At the TASK level, an O vacancy in the near-interface region of SiO2 on polar-face Al0.25Ga0.75N (interface 2, Al0.25Ga0.75N (000-1) (N face)/amorphous SiO2, d = 1.4 Å into the SiO2, site bonded to 2 Si atoms) (remark: one site in one model; not converged with the cell's size; the same calculation in HSE06 missed its lab check) shows a transition level above valence band of Al0.25Ga0.75N (+2/0) of 1.67 eV.
At the HISS level, Ga_Si near the interface of the Si3N4-capped polar faces of Al0.25Ga0.75N (1.9 Å into amorphous Si3N4 from interface 1 (metal-polar Al0.25Ga0.75N(0001)/Si3N4), site bonded to 4 N) (remark: one site in one model; a metastable level in HSE06; the defect moves or rebonds away from this site; the same calculation in HSE06 missed its lab check) shows a transition level above valence band of Al0.25Ga0.75N (0/-1) of 1.38 eV.